First-principles data

Ca4Nb4SnGe3 (calcium niobium tin germanide) (space group Amm2)
functional: hybrid DFT (HSE06)
remark: doubtful: it includes the strain energy of another functional's geometry
energy relative to the composition-weighted average of CaNbGe and CaNbSn in their I4/mmm forms: 6.899 meV atom⁻¹